Computed values

- interstitial-type O defect near the boundary of non-crystalline Al2O3 on non-crystalline In3GaZn2O8, 2.2 Å into the amorphous Al2O3 layer from interface #1, charge-+2 geometry bonded to 1 Al + 1 In + 1 O, charge--2 geometry bonded to 2 Al + 1 In: HISS (remark: one site in one model; the same calculation in HSE06 missed its lab check) transition level above valence band of amorphous In3GaZn2O8 (+1/0) 1.62 eV